First-principles data

[HSE06 on r²SCAN+rVV10 geometries] Te-doped antipolar orthorhombic Pbca Hf0.5Zr0.5O2 with 6.25% of the cation sites occupied by Te, stress-free, one quasi-random Hf15Zr15Te2O64 cell (remark: not checked against measurements): highest filled level relative to the polar Pca21 phase's (aligned at the anions) = 0.02 eV, lowest empty level relative to the polar Pca21 phase's (aligned at the anions) = -0.15 eV
[HSE06 on r²SCAN+rVV10 geometries] P42/nmc ZrO2 containing 6.25 cation% Y, 6.25 cation% Sc and compensating vacancies on 3.12% of O sites, stress-free, one quasi-random Zr28Y2Sc2O62 cell (remark: not checked against measurements; a more distorted form of the stress-free polar phase is lower): highest filled level relative to the polar Pca21 phase's (aligned at the anions) = -0.15 eV, lowest empty level relative to the polar Pca21 phase's (aligned at the anions) = 0.33 eV
[HSE06 on r²SCAN+rVV10 geometries] (Lu, Nb):ZrO2, antipolar orthorhombic Pbca, Lu/(all cations) = 12.5%, Nb/(all cations) = 12.5%, stress-free, one quasi-random Zr24Lu4Nb4O64 cell (remark: not checked against measurements): highest filled level relative to the polar Pca21 phase's (aligned at the anions) = -0.07 eV, lowest empty level relative to the polar Pca21 phase's (aligned at the anions) = -0.15 eV
[HSE06 on r²SCAN+rVV10 geometries] lanthanum and niobium co-doped HfO2, monoclinic P21/c polymorph, 6.25% and 6.25% of cation sites respectively, stress-free, one quasi-random Hf28La2Nb2O64 cell (remark: not checked against measurements): highest filled level relative to the polar Pca21 phase's (aligned at the anions) = 0.02 eV, lowest empty level relative to the polar Pca21 phase's (aligned at the anions) = -0.05 eV